Computed values

We ran r2SCAN on monoclinic GaAl2N2Sb (space group No. 4) and found that its mean bond length between the Sb site and its 4 nearest neighbours is 2.649 Å.
We ran HSE06 on tetragonal HfVAl (space group No. 129) (remark: doubtful: it includes the strain energy of another functional's geometry) and found that its heat of formation is -0.23 eV atom⁻¹.
We ran r2SCAN on tetragonal LaPdGeO (space group No. 129) and found that its theoretical density is 7.645 g/cm3, its average nearest-neighbor distance ⟨dNN⟩ is 2.177 Å, its lattice constant a is 4.193 Å, its unit-cell parameter c is 8.251 Å and its average first-shell bond length around the O site is 1.963 Å.
We ran HISS on hexagonal TiRu3 (space group No. 194) (lattice fixed to that of MoRu3) and found that its theoretical energy band gap is 0.00 eV.
When tetragonal Zr2Zn (space group No. 139) is calculated with optB88-vdW, the heat of formation is -0.18 eV atom⁻¹.
We ran PET-OMat-S (machine-learned potential) on monoclinic CdHg3Te2Se2 (space group No. 5) and found that its arithmetic mean of the Voigt and Reuss shear moduli is 14.00 GPa, its Young's modulus E in the Hill approximation is 37.25 GPa, its ω_max(Γ) of the simulation cell is 163.1 cm⁻¹, its mixing energy relative to CdHg3Se4 and CdHg3Te4 in the I-42m structure is 3.451 meV/atom, its νH is 0.331 and its isotropic aggregate VP is 2.818 km s⁻¹.
When hexagonal vanadium(IV) telluride (VTe2) (space group No. 187) (lattice fixed to that of MoTe2) is calculated with r2SCAN+rVV10 (remark: without LO-TO splitting), the maximum zone-center phonon frequency (no LO-TO splitting) is 311 cm⁻¹.
When trigonal ordered Cd0.75Zn0.25Te (space group No. 156) is calculated with LDA, the heat of formation is -0.36 eV atom⁻¹.
When orthorhombic HfPbGe2O8 (space group No. 65) is calculated with r2SCAN, the theoretical density is 8.100 g/cm3, the average nearest-neighbor distance ⟨dNN⟩ is 1.935 Å, the lattice constant a is 6.564 Å, the b-axis length is 6.666 Å, the unit-cell parameter c is 6.175 Å and the mean bond length between the Pb site and its 6 nearest neighbours is 2.152 Å.
When tetragonal Sc2NbZn (space group No. 123) ((100)-plane biaxial strain: -3.6%, cell clamped out of plane) is calculated with r2SCAN, the min. optical phonon freq. at Γ (imag. as negative) is 133.0 cm⁻¹.
We ran MACE-MPA-0 (machine-learned potential) on rhombohedral HgCd3S3Se (space group No. 160) and found that its volume per atom is 27.5 Å³/atom.
When tetragonal Sr4Sb2O (space group No. 107) ((001) in-plane biaxial strain of -1.2%) is calculated with PET-OMat-S+D3(BJ) (machine-learned potential), the volume per atom is 29.6 Å³/atom.